Simulation summary

Ga3Mg6Si2Ge (C2, no. 5), -0.8% (001) biaxial strain | LDA | near-Fermi-level density of states (DOS, window half-width ≈ 0.4 eV): 0.217 states/eV per atom
Ga4ScLuS8 (C2/m, no. 12) | TM | near-Fermi-level density of states (DOS, window half-width ≈ 0.4 eV): 0.303 states/eV per atom